DFT results

At the DFT-PBEsol level, the band of the O-H stretch of OH bonded to Hf and Si (one mode per cell) at the reacting site before the step O-Hf(OMe)3* + H2S → O-Hf(OMe)2(SH)* + MeOH (earlier: Hf(OMe)4 monomer binds at O-H and loses OMe as MeOH) on SiO<sub>2</sub>(101) (α-cristobalite, 4.9 single silanols/nm²) (1.6 nm² cell) (remark: not checked against measurements; rough, from few k-points) shows an infrared band strength per cell, summed over the two in-plane axes of 190 km/mol.

According to rev-vdW-DF2, the band of the Si-H stretch of SiH bonded to three Si (4 modes per cell) beside the reacting site before the step SnCl4(g) → SnCl3* + Cl* (at two bonded surface atoms (bare Si and bare Si)) on otherwise H-passivated (110) surface of Si (1.3 nm² cell) (remark: not checked against measurements) has an out-of-plane IR intensity per cell of 38 km/mol.

According to DFT-PBEsol, the band of the scissor of NH2 bonded to Si (one mode per cell) at the reacting site before the step N-HfCl3* + N2H4 → N-HfCl2(NHNH2)* + HCl (earlier: HfCl4 binds at N-H and loses Cl as HCl) on β-phase Si<sub>3</sub>N<sub>4</sub> (0001) surface with areal densities of 6.0 NH<sub>2</sub>/nm² and 6.0 NH/nm² (1.5 nm² cell) (remark: not checked against measurements; rough, from few k-points) has an infrared band strength per cell, summed over the two in-plane axes of 12 km/mol.

According to r2SCAN+rVV10, the band of the antisymmetric C-H stretch of CH3 bonded to N (the higher in wavenumber of 2 such; 7 modes per cell) at the reacting site after the step Hf(NMe2)4 → Hf(NMe2)3* + NMe2* on bare (0001)-oriented Ru (1.0 nm² cell) (remark: not checked against measurements; the product may have lower forms) has an out-of-plane IR intensity per cell of 45 km/mol.

According to DFT-PBEsol, the band of the bend of OH bonded to Ga and In (mixed with the bend of OH bonded to two Zn; the 3rd highest in wavenumber of 3 such; 2 modes per cell) at the reacting site before the step O-H* + O-SiH2(NEt2)* → (O)2SiH2* + HNEt2 (earlier: SiH2(NEt2)2 binds at O-H and loses NEt2 as HNEt2) on amorphous InGaZnO4 with 6.9 OH per nm² (1.2 nm² cell) (remark: not checked against measurements; one small patch, and a learned potential made the glass) has an out-of-plane IR intensity per cell of 14 km/mol.

At the DFT-PBEsol level, the band of the antisymmetric Hf-O stretch of O bonded to three Hf and Mo (mixed with the Hf-O stretch of OH bonded to two Hf; the higher in wavenumber of 2 such; one mode per cell) at the reacting site after the step O-H* + MoF6 → O-MoF5* + HF on hydroxylated monoclinic HfO<sub>2</sub>(-111) slab carrying 2.3 bridging and 2.3 terminal OH groups per square nanometer (1.3 nm² cell) (remark: not checked against measurements; other bonds also changed, which the equation doesn't show; the product may have lower forms; less sure, as it couples to atoms that were held; rough, from few k-points) shows an infrared band strength per cell, summed over the two in-plane axes of 84 km/mol.